Calculated properties

formula, space group, system, functional, density of states within about 0.4 eV of the Fermi level [states/eV per atom], energy relative to the unstrained cell [meV/atom], "mean in-plane stress, positive in tension [GPa]"
PdNi₇Si₈, Cm, "(001) biaxial strain, ε_∥ = -3%, ε_⊥ = 0", DFT-PBEsol, 0.270, 32.64, -15.23